am-InGaZnO4, In atom (with a share of the trapped electrons; neighbours O at 2.11, 2.12, 2.19 and 2.36 Å; nearest metal In at 3.07 Å; 1.75 Å from the defect) at an O vacancy (charge 0; the missing O was bonded to 3 In and 1 Ga; nearest metals In at 1.8 Å, In at 2.0 Å, In at 2.2 Å, Ga at 2.4 Å and Ga at 3.3 Å) / LAK ΔSCF on r²SCAN geometries (remark: not checked against measurements; a learned potential made the glass) / In 3d binding energy relative to the average for indium in the defect-free film: -0.27 eV